r2SCAN predicts that ZnRu [P4/nmm, #129] has a shear modulus G of 87 GPa and a Young's modulus (Y) of 224 GPa.